Calculated properties

trigonal Ga3 In1 S4 (P3m1, trigonal) ((0001)-plane biaxial strain: -1%) was studied in vdW-DF-cx, where its average electron effective mass equals 0.63 m_0.
Al4TeSe2S (P3m1) (+1.6% uniaxial strain along [1-100], other dimensions held) was studied in DFT (LDA), where its average electron effective mass equals 0.45 m_0.
A freestanding sheet of Ge1 Sc2 Te4 (uniaxial strain of +1.6% parallel to the shortest primitive vector) was studied in WC (remark: doubtful), where its average electron effective mass equals 0.40 m_0.
Within PW91, trigonal O7 Tl4 V2 (P-3m1, trigonal) (+2% strain along the [1-100] axis, no transverse cell relaxation) (remark: doubtful) is found to have an average electron effective mass of 1.28 m_0.